{"compound": "In5SnSbAs2Te", "space_group": "P1", "method": "BEEF-vdW", "remark": "doubtful: it includes the strain energy of another functional's geometry", "ΔH_mix relative to In₅SnSb₃Te (P1) and In₅SnAs₃Te (P1) [meV/atom]": 2.615}